Crystal  System  Method  Remark  Energy barrier for the entire pathway, neglecting zero-point vibrational energy [eV]  Barrier zero-point correction ΔZPE [eV]  Prefactor of the rate constant at 300 °C [s⁻¹]
inward N transport at the tetragonal MoSi2(110) surface terminated by both Mo and Si  weakest-bound atom of a 9.3 atoms/nm² N adlayer (5 per supercell), from its preferred adsorption site to its preferred subsurface site in the top 2.15 Å, others still adsorbed  rev-vdW-DF2  not checked against measurements; the layer reconstructs the surface, and other reconstructions may be lower; metastable, as a structure with another adatom moved lies lower; a whole plane shifted sideways, so it may depend on the slab's size  0.98  -0.04  8e+12